DFT results

## Al2InP2N (I-4m2, tetragonal)
PBEsol results
atomic volume: 17.6 Å³/atom

## AgCs2GaF6 (P-3m1)
HSE06 results
computed minimum direct band gap: 5.152 eV